Crystal, Symmetry, Functional, Remark, Result
TiZr2S6, C2/m, r²SCAN+D3(BJ), -, hole effective mass (harmonic mean over directions) 0.721 m_e; highest zone-center phonon frequency of the computed cell 353.3 cm^-1
Mg2HfS3O, Cm, r2SCAN meta-GGA, -, hole effective mass (harmonic mean over directions) 0.664 m_e
Cu2S2SiTe, Imm2, revTPSS, -, hole effective mass (harmonic mean over directions) 0.332 m_e
Br2Se2Zr, C2/m, r²SCAN+D3(BJ), -, hole effective mass (harmonic mean over directions) 1.672 m_e
HfMgO6Sc2, R-3, DFT-LDA, doubtful, hole effective mass (harmonic mean over directions) 2.927 m_e
CsH6LuRu, F-43m, r2SCAN meta-GGA, -, hole effective mass (harmonic mean over directions) 3.108 m_e
AlCd2In3O8, R-3m, r2SCAN meta-GGA, doubtful, hole effective mass (harmonic mean over directions) 1.483 m_e
As2B3InSb2, C2, HSE12, -, hole effective mass (harmonic mean over directions) 0.184 m_e
Ag2Al2S3Se, C2, DFT (PBEsol), -, hole effective mass (harmonic mean over directions) 0.556 m_e; shear modulus (VRH average) 19.87 GPa; VRH Young's modulus 54.48 GPa; ν_VRH 0.371; polycrystalline longitudinal elastic wave velocity v_l 4.745 km s⁻¹
Ti2GeO6, P-31m, DFT (PBEsol), -, hole effective mass (harmonic mean over directions) 0.976 m_e; shear modulus (VRH average) 133.1 GPa; VRH Young's modulus 335.9 GPa; C11 429.1 GPa; C12 156.7 GPa
Bi2Sb4O8Te, P-1, BEEF-vdW, -, hole effective mass (harmonic mean over directions) 1.048 m_e
SrBa2PbTeSe3, Pm, r²SCAN+rVV10, doubtful, hole effective mass (harmonic mean over directions) 0.775 m_e
RbCs2As, Fm-3m, DFT-LDA, doubtful: the gap is so narrow that the bands may be inverted, hole effective mass (harmonic mean over directions) 0.754 m_e
Se2SnZn, Cm, DFT (PBEsol), -, hole effective mass (harmonic mean over directions) 0.513 m_e
Al3Hf2Ir3Mg3Zr, Imm2, r²SCAN+D3(BJ)-ATM, doubtful, hole effective mass (harmonic mean over directions) 0.613 m_e
Fr2KSbH2F4, I4/mmm, DFT (PBEsol), -, hole effective mass (harmonic mean over directions) 0.896 m_e
Ca2F6Hg, Immm, GLLB-SC, -, hole effective mass (harmonic mean over directions) 2.421 m_e
Mo3SSe4Te, Cm, GFN1-xTB (tight binding), doubtful: it relaxed to a cell whose proportions differ from the given one's by over 8%, hole effective mass (harmonic mean over directions) 0.539 m_e; shear modulus (VRH average) 37.20 GPa; VRH Young's modulus 91.46 GPa; ν_VRH 0.229
MgGa2Te4, I-4, DFT (PBEsol), -, hole effective mass (harmonic mean over directions) 0.276 m_e; shear modulus (VRH average) 15.59 GPa; VRH Young's modulus 39.62 GPa; C11 40.97 GPa; C12 17.23 GPa
P2Pb2Te5, P-3m1, sX-LDA, doubtful: the gap is so narrow that the bands may be inverted, hole effective mass (harmonic mean over directions) 0.122 m_e
Li4OBrI, I4mm, r2SCAN meta-GGA, -, hole effective mass (harmonic mean over directions) 2.278 m_e
AgGaGeSe4, I-4, DFT (PBEsol), -, hole effective mass (harmonic mean over directions) 0.247 m_e; shear modulus (VRH average) 19.85 GPa; VRH Young's modulus 50.33 GPa; C11 51.17 GPa; C12 22.92 GPa
HgS2Zn, Cm, r2SCAN meta-GGA, -, hole effective mass (harmonic mean over directions) 0.269 m_e
AlCu2InS3Se, P1, HISS, -, hole effective mass (harmonic mean over directions) 0.580 m_e; shear modulus (VRH average) 31.64 GPa; VRH Young's modulus 83.09 GPa; highest zone-center phonon frequency of the computed cell 437.9 cm^-1; excess enthalpy over a mechanical mixture of I-4 Cu2InAlS4 and I-4 Cu2InAlSe4 4.709 meV/atom; ν_VRH 0.313